Q: What does HSE06 give for near-interfacial V_O defect with one N atom added, a-Al2O3 on a-InGaZnO4 (at a depth of 1.2 Å in amorphous Al2O3 from interface 1) (remark: one site in one model; includes a wider rearrangement of the stack; a lower structure may be missing; not checked against measurements)?
A: The binding energy (positive if bound) relative to a free N atom (charge +2 before and after) is 1.85 eV, the binding energy (positive if bound) relative to a free N atom (Fermi level at mid-gap of amorphous InGaZnO4) is 1.86 eV and the binding energy (positive if bound) relative to a free N atom (Fermi level at the CBM of amorphous InGaZnO4) is 3.79 eV.

Q: What does HSE06 give for near-interfacial V_O defect with one N atom added, a-Al2O3 on a-InGaZn4O7 (at a depth of 6.4 Å in amorphous InGaZn4O7 from interface 1) (remark: one site in one model; a lower structure may be missing; includes a wider rearrangement of the stack; not checked against measurements)?
A: The binding energy (positive if bound) relative to a free N atom (charge +2 before and after) is 2.62 eV, the binding energy (positive if bound) relative to a free N atom (Fermi level at the VBM of amorphous InGaZn4O7) is 3.82 eV and the binding energy (positive if bound) relative to a free N atom (Fermi level at mid-gap of amorphous InGaZn4O7) is 2.62 eV.